Computed values

compound & space group & system & method & density of states within about 0.2 eV of the Fermi level [states/eV per atom] \\
\hline
tetragonal SrCu$_2$Sb$_2$ (strontium copper antimonide) & P4/nmm, tetragonal & (100) slab, d$_{slab}$ = 6.8 Å & GGA-PBEsol & 0.410 \\